N substituting for O, with H added, near the a-HfO2/a-InGa3Zn2O8 interface, at a depth of 0.6 Å in amorphous InGa3Zn2O8 from interface 1 by DFT-HSE06 (remark: one site in one model; a metastable level; the glass itself may hold the carrier; the passivant doesn't stay bonded at the defect; includes a wider rearrangement of the stack; this method missed its lab check) → transition level above valence band of amorphous InGa3Zn2O8 (+4/+3) 2.85 eV, transition level above valence band of amorphous InGa3Zn2O8 (+3/+2) 2.55 eV
extra O atom at an interstitial site near the amorphous Al2O3/amorphous InGa3Zn2O8 interface, 4.4 Å from interface 1 on the a-InGa3Zn2O8 side, q = +2: 1 In + 2 O neighbours, q = -2: 1 Ga + 1 In + 1 Zn neighbours by DFT-r2SCAN (remark: one site in one model; the glass itself may hold the carrier; its depth differs with its charge; the same calculation in HSE06 missed its lab check) → transition level above valence band of amorphous InGa3Zn2O8 (+2/+1) 0.08 eV, transition level above valence band of amorphous InGa3Zn2O8 (+1/0) 0.26 eV